glassy MgSiO3, reaction Si-O + HCl → Si-Cl + H-O of one molecule with one Si-O bond, for one 1.63 Å Si–O bond chosen for a low-energy transition state, attacked Si bonded to 4 O, leaving O bonded to 1 Si and 2 Mg at 113° and 127° to that bond by PBE0-D3(BJ) on r2SCAN+rVV10 geometries (remark: a learned potential made the glass) -> computed E_g(Γ) before the molecule arrives 6.20 eV
interstitial Au in amorphous Ta39Al14N47, inserted into the largest voids, then relaxed, average over sites by DFT (r2SCAN) (remark: not checked against measurements; a learned potential made the glass) -> solution energy referenced to bulk Au 1.95 eV